DFT results

Compound & Symmetry & System & Functional & Result \\
\hline
La2SSe2 & P-6m2 & - & PBE+D4 & elastic stiffness coefficient c$_{13}$ 12.22 GPa; elastic stiffness coefficient c$_{33}$ 124.2 GPa; elastic stiffness coefficient c$_{44}$ 5.33 GPa; Poisson's ratio ν$_{H}$ in the Hill approximation 0.409; longitudinal sound velocity v$_{l}$ (polycrystalline) 3.782 km s⁻¹; aggregate shear-wave velocity V$_{S}$ 1.482 km s⁻¹ \\
CuFeMnO$_{4}$ & Imma & - & GGA-PBE & crystallographic density D$_{x}$ 5.497 g/cm3; mean nearest-neighbour distance 1.944 Å; unit-cell parameter a 5.690 Å; cell length b 5.800 Å; length of lattice vector c 8.726 Å; average of the 4 shortest interatomic distances from the Cu site 1.989 Å \\
PbPS$_{3}$ & - & nanosheet, lattice fixed to that of SnPS$_{3}$ & SCAN & ionization energy 6.4 eV \\
GaAlBN$_{3}$ & P3m1 & P = 12 GPa & HSE06 hybrid DFT & calculated band-gap energy 4.1 eV \\
CuAl7 & C2/m & -1.2% biaxial strain in the (001) plane & PET-OMat-S (machine-learned potential) & volume per atom 16 A^3/atom \\
Ag11CuSn4 & Fmm2 & - & GGA-PBEsol & density of states N(E) averaged over approximately E$_{F}$ ± 0.4 eV 0.250 states/eV per atom \\
HfNbS4 & I-4m2 & at 5 GPa & GGA-PBEsol & density of states N(E) averaged over approximately E$_{F}$ ± 0.2 eV 0.340 states/eV per atom \\
Al$_{3}$As$_{2}$Sb & P3m1 & -0.75% [0001] uniaxial strain & GGA-PBEsol & average Poisson strain 0.168 % \\